DFT results

formula	system	functional	remark	⁷¹Ga quadrupole coupling constant (C_Q) [MHz]
melt-quenched amorphous InGaZnO4 (quench rate 3 K/ps)	Ga atom (bonded to 4 O; 3.92 Å from the defect) at an O vacancy (charge 0; the missing O was bonded to 1 Ga and 2 Zn; nearest metals Zn at 1.5 Å, Ga at 1.7 Å, Zn at 1.9 Å, Zn at 3.2 Å and Zn at 3.5 Å)	HSE06 on r2SCAN geometries	such values missed their lab check; a learned potential made the glass	-14.7